crystal	space group	system	functional	remark	result
CdZn2O3	Imm2	(010) surface, 20.4 Å film	PBE0@PBE	-	calculated band gap E_g 2.3 eV
Hf2ZrSe3Te3	Cm	sheet, 2 layers	PBE+D3(BJ)	-	cleavage energy 0.5 J m⁻²
Suzuki-type Na6CdCl8	-	-	SevenNet-0+D3(BJ) (machine-learned potential)	-	enthalpy of formation -1.9 eV per atom
CoPtSi2	No. 31	neutral interstitial H atom (H(i)), 32-atom simulation cell	PBEsol	-	DOS within ~0.4 eV of E_F 0.242 states/eV per atom
TeSe	P2	-	LDA	-	calculated highest occupied to lowest unoccupied eigenvalue gap 0.039 eV
WMo2S3Se3	No. 8	isolated sheet, N = 2 layers	PET-OMAD-S+D3(BJ) (machine-learned potential)	-	cleavage energy 0.9 J m⁻²
ordered Sn0.5Ge0.25Si0.25O2	No. 35	(010) facet, 9.6 Å thin film	PBEsol	-	E_vac − E_VBM 7.2 eV
silver (Ag)	No. 166	(0001) facet, 4.7 Å thin film	PBE	doubtful	DOS within ~0.2 eV of E_F 0.298 states/eV per atom
In2GaAs3	No. 119	neutral vacancy on the Ga sublattice (V(Ga)), 30-atom simulation cell	PBE	-	calculated highest occupied to lowest unoccupied eigenvalue gap 0.000 eV
TiVSi4	No. 13	(001) facet, 8.7 Å thin film	MS2	-	calculated band gap E_g 0.0 eV
ordered Ge0.25Si0.75	No. 156	P incorporated on the Ge sublattice (P(Ge)), (0001)-oriented, in-plane biaxial strain of -1.5%, 1 of 9 sites doped	r²SCAN	doubtful: it includes the strain energy of another functional's geometry	substitution energy 0.3 eV
2H-tantalum disulfide	-	As incorporated on the S sublattice (As(S)), on 1 of 16 sublattice sites	PBE+D3(BJ)	-	substitution energy 2.3 eV